β-ZnP2O6
functional: r²SCAN
C11: 84.1 GPa
C12: 23.0 GPa
C13: 16.7 GPa
C22: 73.0 GPa
C23: 13.6 GPa
C33: 56.9 GPa

RbEu(SeO4)2 (C2/m)
functional: r²SCAN
C44: 12.8 GPa
C55: 10.9 GPa
C66: 8.3 GPa
C15: -4.5 GPa
C25: -6.5 GPa
C35: -4.6 GPa

Pd3AuAl4 (R3)
functional: r²SCAN
C15: 1.1 GPa

cubic Laves phase NpRu2
functional: r²SCAN
C11: 187 GPa
C12: 158 GPa
C44: 38.4 GPa

Mn3S4 (P-1)
functional: r²SCAN
C44: 37.2 GPa
C55: 26.2 GPa
C66: 35.9 GPa
C14: -4.6 GPa
C15: 10.7 GPa
C16: -13.8 GPa

C20H28N2O4 (P-1)
functional: r²SCAN+rVV10
C24: -7.6 GPa
C25: 0.6 GPa
C26: -1.5 GPa
C34: -4.6 GPa
C35: 5.4 GPa
C36: -3.7 GPa

Pd8Ge2Se (C2/m)
functional: r²SCAN
C11: 165 GPa
C12: 127 GPa
C13: 119 GPa
C22: 210 GPa
C23: 156 GPa
C33: 176 GPa

Ta3Mn8In (P3m1)
functional: r²SCAN
C11: 233 GPa
C12: 28.4 GPa
C13: 39.3 GPa
C33: 260 GPa
C44: 87.7 GPa
C14: 2.8 GPa

ordered Ba2.5Sr0.5Pd2 (C2/m)
functional: r²SCAN
C44: 11.3 GPa
C55: 8.1 GPa
C66: 9.3 GPa
C15: 2.5 GPa
C25: -1.4 GPa
C35: -2.7 GPa

Sc2HfSi2 (P4/mbm)
functional: r²SCAN
C11: 242 GPa
C12: 52.3 GPa
C13: 73.1 GPa
C33: 124 GPa
C44: 90.4 GPa
C66: 63.7 GPa

LaMoO4Br (Pc)
functional: r²SCAN
C44: 53.9 GPa
C55: 25.4 GPa
C66: 17.7 GPa
C15: 0.1 GPa
C25: -0.3 GPa
C35: 0.0 GPa

Na3SbS3 (P213)
functional: r²SCAN
C11: 42.7 GPa
C12: 16.3 GPa
C44: 12.9 GPa

Ba3Ca2Au2 (C2/m)
functional: r²SCAN
C11: 30.2 GPa
C12: 13.8 GPa
C13: 7.4 GPa
C22: 38.4 GPa
C23: 13.1 GPa
C33: 26.1 GPa

CsNa3Li12Ge4O16 (I4/m)
functional: r²SCAN
C16: 1.8 GPa

Cu2NiSnO4 (P2/m)
functional: r²SCAN+U
C11: 201 GPa
C12: 73.4 GPa
C13: 106 GPa
C22: 217 GPa
C23: 110 GPa
C33: 421 GPa

YRuZn (Imma)
functional: r²SCAN
C44: 58.6 GPa
C55: 59.7 GPa
C66: 33.9 GPa

Mo3Cr3Ga2 (R32)
functional: r²SCAN
C11: 301 GPa
C12: 86.4 GPa
C13: 99.3 GPa
C33: 308 GPa
C44: 126 GPa
C14: 16.0 GPa

SrCaZnF6 (P-31c)
functional: r²SCAN
C11: 106 GPa
C12: 60.1 GPa
C13: 54.5 GPa
C33: 65.3 GPa
C44: 37.7 GPa
C15: 8.8 GPa

K2PbP4O12 (I-4)
functional: r²SCAN
C11: 61.4 GPa
C12: 8.7 GPa
C13: 14.0 GPa
C33: 62.6 GPa
C44: 19.0 GPa
C66: 16.8 GPa

CoFe3Sb2(PO4)6 (R3)
functional: r²SCAN+U
C15: -1.7 GPa

Ba2MgAl7 (P-4m2)
functional: r²SCAN
C11: 91.4 GPa
C12: 26.4 GPa
C13: 31.1 GPa
C33: 100 GPa
C44: 46.5 GPa
C66: 38.4 GPa

yttrium francisite (YCu3O2(SeO3)2Cl)
functional: r²SCAN
C44: 30.5 GPa
C55: 40.8 GPa
C66: 31.1 GPa

Co2NiGaN (P4/mmm)
functional: r²SCAN
C11: 390 GPa
C12: 156 GPa
C13: 130 GPa
C33: 357 GPa
C44: 32.5 GPa
C66: 96.4 GPa

ScPdAg2 (Pmmn)
functional: r²SCAN
C11: 197 GPa
C12: 71.4 GPa
C13: 76.6 GPa
C22: 219 GPa
C23: 77.0 GPa
C33: 179 GPa